First-principles data

When SrHfS3 (strontium hafnium sulfide) [R3c] is calculated with r2SCAN, the hydrostatic bulk modulus is 69.5 GPa. When Sc8Zr2In [C2/m] is calculated with r2SCAN, the hydrostatic bulk modulus is 60.8 GPa. When Cd2Si2As3P [C2] is calculated with r2SCAN, the hydrostatic bulk modulus is 71.7 GPa. We ran r2SCAN on Er2SiO4Se [Pbcm] and found that its hydrostatic bulk modulus is 124 GPa. When In2Ga3As3S3 [Pmm2] is calculated with r²SCAN+rVV10, the hydrostatic bulk modulus is 45.3 GPa. When Y5Mg4Zn [P4/mmm] is calculated with r2SCAN, the hydrostatic bulk modulus is 46.7 GPa. We ran r²SCAN+rVV10 on Cs2Lu7CCl18 [R-3] and found that its hydrostatic bulk modulus is 25.5 GPa. When Zr12Co6Sn [Im-3] is calculated with r2SCAN, the hydrostatic bulk modulus is 106 GPa. When KYF4 (potassium yttrium tetrafluoride) [P31] is calculated with r2SCAN, the hydrostatic bulk modulus is 55.0 GPa. When C2H4AgN3S2 [P21/c] is calculated with r²SCAN+rVV10, the hydrostatic bulk modulus is 18.4 GPa. We ran r2SCAN on A15 Nb3Pb [Pm-3n] and found that its hydrostatic bulk modulus is 162 GPa. When La4Bi2Sb [I-42d] is calculated with r²SCAN+rVV10, the hydrostatic bulk modulus is 50.3 GPa.